DFT results

1. Ca3MgAg2 (space group No. 123): r2SCAN volume 27.1 Å³/atom
2. CaMgAgSn2 (space group No. 119): r2SCAN volume 25.3 Å³/atom
3. CsNpS2 (space group No. 194): r²SCAN+rVV10 volume 30.4 Å³/atom
4. Cs2HoYSe4 (space group No. 10): r²SCAN+rVV10 volume 31.7 Å³/atom
5. Na3MnCr3S8 (space group No. 166): r2SCAN volume 18.8 Å³/atom
6. SrMg5Pt2 (space group No. 71): r2SCAN volume 22.6 Å³/atom
7. VMnB4 (space group No. 119): r2SCAN volume 7.8 Å³/atom
8. AmMg3P3 (space group P63/mmc): r2SCAN volume 22.6 Å³/atom